Computed values

With r²SCAN, we obtain for Cu4I3Br (space group Cm) an atomic volume of 30.8 Å3/atom.
With r²SCAN+U, we obtain for Sr2MnO4 (space group I4/mmm) an E_form of -2.74 eV atom⁻¹.
With r²SCAN, we obtain for TiO2(H) a shear modulus of 42 GPa and a Young's modulus of elasticity of 111 GPa. Measurements on TiO2 (phase not stated) find a Young's modulus of 283 GPa (298 K, isotropic average from single-crystal elastic constants). Measurements on TiO2 (rutile, P42/mnm) find a shear modulus of 112.4 GPa (ultrasonic).
With r²SCAN, we obtain for CrVB2 (space group Amm2, #38) an atomic volume of 8.6 Å3/atom.
With r²SCAN+rVV10, we obtain for Bi5Sn3Sc (space group P3m1, #156) a density of 8.01 g/cc, a ΔE vs. competing phases of 35 meV atom⁻¹, a cohesive energy per atom of 3.20 eV atom⁻¹ and a total DOS at the Fermi energy of 0.12 per eV per atom.
Calculations on TiHfSr4O8 (space group Pbam, #55) with r²SCAN yield a net spin moment of 0.00 μ_B/atom.
Calculations on Al3Si (space group Pm-3m) with r²SCAN yield a density of 2.95 g/cc, a ΔE vs. competing phases of 155 meV atom⁻¹, a cohesive energy per atom of 3.71 eV atom⁻¹ and a total DOS at the Fermi energy of 0.36 per eV per atom.
With r²SCAN, we obtain for Ba3Sr2LaTi6H6O12 (space group P-6m2) an E_form of -2.46 eV atom⁻¹.
With r²SCAN, we obtain for Nb2CrN3 (space group P-62m, #189) a shear modulus of 153 GPa and a Young's modulus of elasticity of 388 GPa.
Calculations on the (102) surface of CsBi (space group P212121) with r²SCAN+rVV10 yield a surface energy of 0.30 J/m².
With r²SCAN+U, we obtain for Ga2MnSrO6 (space group I41/a, #88) a theoretical band gap of 2.33 eV.
Calculations on CuGe2O5 (space group I4/mcm) with r²SCAN yield an E_form of -1.38 eV atom⁻¹.
Calculations on Bi2PdHfO6 (space group Ima2) with r²SCAN+rVV10 yield a density of 8.98 g/cc, a ΔE vs. competing phases of 96 meV atom⁻¹ and a cohesive energy per atom of 5.20 eV atom⁻¹.
Calculations on Co2PdSn2 (space group I4/mmm) with r²SCAN yield an atomic volume of 16.9 Å3/atom.
Calculations on Ru2Sr7O12 (space group R32, #155) (double counting: following, bands: pbesol, kelvin: 600) with PBEsol+DMFT at 600 K yield a magnetic-ion contribution to the states at the poorer edge of the DMFT gap (0 if there is no gap or a wide band sets it) of 49 %.
Calculations on ScY3Si3 (space group P21/c, #14) with r²SCAN yield an E_form of -0.84 eV atom⁻¹.
Calculations on Co3TaB2 (space group P63/mmc, #194) with r²SCAN yield a shear modulus of 174 GPa and a Young's modulus of elasticity of 438 GPa.
Calculations on MoNbGaO7 (space group P-1, #2) with r²SCAN+rVV10 yield an atomic volume of 11.4 Å3/atom.
Calculations on AlCo2LaO5 (space group P-1, #2) with HSE06 yield a theoretical direct gap Eg^dir of 3.62 eV and a density of 6.39 g/cc.
With r²SCAN+U, we obtain for MnSO4F (space group C2/c, #15) a density of 3.41 g/cc and a ΔE vs. competing phases of 16 meV atom⁻¹.
With r²SCAN+rVV10, we obtain for RuBiLaO5 (space group C2/m, #12) a net spin moment of 0.00 μ_B/atom.
With PBEsol+DMFT at 600 K, paramagnetic, we obtain for InPdLa3S7 (space group P63, #173) (double counting: following, bands: pbesol, kelvin: 600) a paramagnetic DFT+DMFT gap of 0.0 eV, a maximum persistent local magnetic moment along one axis in the paramagnetic state (DMFT) of 0.61 μB and a highest DMFT-calculated instantaneous local moment along the quantization axis of 1.00 μB.
With r²SCAN, we obtain for the (110) surface of NaAlTe2 (space group I222) a surface energy of 0.10 J/m².
With r²SCAN+rVV10, we obtain for PtTaTe3 (space group C2/m, #12) an E_form of -0.42 eV atom⁻¹.